DFT results

Zn<sub>2</sub>BiSbO<sub>6</sub> (R-3) by SevenNet-0 (machine-learned potential) -> volume 13.5 Å³ per atom
BaCaNi (P2<sub>1</sub>/m), uniaxial strain ∥ [100]: -2% by DFT-r2SCAN (remark: without LO-TO splitting) -> highest zone-center phonon 181 cm⁻¹
Nb<sub>3</sub>Ru<sub>6</sub>In<sub>2</sub>Ga (Immm) by DFT-r2SCAN -> mean distance from In to its 8 nearest neighbours 2.743 Å
BeZnTe<sub>2</sub> (R3m), biaxial ε<sub>∥</sub> = +4.5%, (0001) plane by TASK -> computed band gap 2.64 eV
MgHg<sub>5</sub>SSe<sub>5</sub> (Cm) by DFT-HSE06 -> density 7.460 g/cm³, mean distance to the nearest neighbour 2.570 Å, lattice constant a 7.556 Å, lattice constant b 12.32 Å, lattice constant c 6.970 Å, β of the conventional cell 93.72 °
ordered K<sub>0.5</sub>Rb<sub>1.5</sub>PtH<sub>2</sub> (P-4m2), uniaxial [100] strain of -2.4%, laterally clamped by DFT-r2SCAN (remark: without LO-TO splitting) -> highest zone-center phonon 2020 cm⁻¹
ordered BaGa<sub>2</sub>Se<sub>1.5</sub>S<sub>0.5</sub>Te<sub>2</sub> (Pm) by DFT-r2SCAN -> volume 32.7 Å³ per atom
ScCoAl<sub>2</sub> (P4/mmm) by DFT-r2SCAN (remark: doubtful: the cell and its end members may not have kept one structure) -> energy of mixing from ScAl and CoAl in the Pm-3m structure 232.0 meV/atom